{"compound": "Ni(PF3)4 on unpassivated, bare Cu(111)", "system": "molecular adsorbate, areal density 1.14 nm⁻²", "method": "r²SCAN+rVV10", "remark": "at best metastable, as a reacted form is lower in r2SCAN+rVV10", "shortest nonbonded distance from adsorbate F to surface Cu [Å]": 3.04}